Calculated properties

Q: What does LDA give for the (001) facet of orthorhombic Hf5NbRu6 (space group Immm) (thickness t = 20.3 Å)?
A: The work function is 4.1 eV.

Q: What does LDA give for the (10-10) surface of AlTiSiN (space group P63mc) (12.3 Å film) (remark: doubtful: a label or description may not fit the structure that was computed)?
A: The work function is 3.8 eV.

Task: estimate the TASK result for the (11-20) facet of trigonal Ti2Ni3Cu (space group P-3m1) (thickness t = 4.1 Å).
Answer: work function 3.9 eV

Task: estimate the PBEsol result for the (110) facet of tetragonal La3ZnIn2 (space group P4/mmm) (thickness t = 5.3 Å).
Answer: work function 3.0 eV

Q: What does r²SCAN-L give for the (100) facet of orthorhombic Au2In (space group Cmc21) (thickness t = 8.8 Å) (remark: doubtful: the cells may differ in a second way, such as a distortion that only some of them made, so their differences needn't come from the stated change)?
A: The work function is 4.3 eV.

Q: What does HSE06 give for the (110) surface of Y4RuCu3 (space group P4/mmm) (7.2 Å film)?
A: The work function is 3.3 eV.

Q: What does r2SCAN give for the (010) facet of monoclinic Au5Sn2Sb2 (space group C2/m) (thickness t = 4.4 Å) (remark: doubtful: the cells may differ in a second way, such as a distortion that only some of them made, so their differences needn't come from the stated change)?
A: The work function is 4.7 eV.

Task: estimate the vdW-DF result for the (100) facet of tetragonal Au3In4Sn2 (space group I-4m2) (thickness t = 7.0 Å) (remark: doubtful: the cell's symmetry or starting geometry may have kept it from a lower structure).
Answer: work function 4.1 eV

Q: What does LDA give for the (101) facet of tetragonal TiZn (space group P4/mmm) (thickness t = 4.5 Å)?
A: The work function is 4.5 eV.

Q: What does PBEsol give for the (110) facet of tetragonal HfTa2Mn3 (space group P4/mmm) (thickness t = 4.3 Å)?
A: The work function is 4.4 eV.

Task: estimate the MGGAC result for the (001) facet of orthorhombic RuRh5Al6 (space group Immm) (thickness t = 6.3 Å).
Answer: work function 4.8 eV

Q: What does MGGAC give for the (11-20) facet of rhombohedral PtAgBi6 (space group R-3) (thickness t = 3.5 Å)?
A: The work function is 4.6 eV.

Task: estimate the r²SCAN+rVV10 result for the (11-20) surface of Mn4AuC2As (space group P-6m2) (5.9 Å film).
Answer: work function 4.5 eV

Task: estimate the optB88-vdW result for the (101) surface of BaRuP (space group P4/nmm) (11.2 Å film).
Answer: work function 3.3 eV

Task: estimate the PBEsol result for a (11-20) film of SrRh2Zn (thickness ≈ 11 Å, indices referred to the ordered cell, Co substituted for the outermost Rh).
Answer: work function 3.7 eV

Task: estimate the HSE06 result for the (110) facet of tetragonal NbVRu2 (space group P4/mmm) (thickness t = 6.2 Å).
Answer: work function 4.7 eV

Q: What does LDA give for a (001) film of VMo (film thickness ~12 Å, {100}-oriented with respect to the parent cubic axes, Re in place of the outermost Mo) (remark: doubtful)?
A: The work function is 4.6 eV.

Q: What does HSE06 give for the (010) facet of orthorhombic SrPtCuAl5 (space group Imm2) (thickness t = 14.6 Å)?
A: The work function is 3.8 eV.

Q: What does r2SCAN give for the (10-10) facet of trigonal Ru2IrO6 (space group P-3m1) (thickness t = 11.9 Å)?
A: The work function is 5.8 eV.

Task: estimate the HSE06 result for a (11-20) film of HgSnBi2 (about 9 Å thick ({110} on the underlying cubic axes)).
Answer: work function 4.4 eV

Q: What does PBEsol give for the (100) facet of monoclinic Mn3Ga2Al2 (space group C2/m) (thickness t = 8.1 Å)?
A: The work function is 4.4 eV.

Q: What does HSE06 give for the (110) facet of orthorhombic Ta2Ni5 (space group Ibam) (thickness t = 11.0 Å)?
A: The work function is 4.5 eV.

Q: What does HISS give for the (010) facet of monoclinic PdAgS4 (space group P2/c) (thickness t = 7.7 Å)?
A: The work function is 5.8 eV.

Q: What does r2SCAN give for a Pb-on-Ga substitution (Pb_Ga) in a sheet of In3GaSe3S (substituted fraction x = 1/4)?
A: The work function is 5.1 eV.